Computed values

Q: What does r2SCAN give for Co_Ni at the Σ7 (321)[-111] STGB in CsCl-type NiAl (solute coverage 1.09 atoms/nm²) (remark: the functionals differ on the solute's moment)?
A: The magnetic moment at the Co solute site is 0.99 Bohr magnetons.

Task: estimate the r2SCAN result for cobalt incorporated on the aluminum sublattice at the Σ5 (210) symmetric tilt grain boundary about [001] in CsCl-type RuAl (solute coverage 2.51 atoms/nm²) (remark: the functionals differ on the solute's moment).
Answer: magnetic moment at the Co solute site 2.09 Bohr magnetons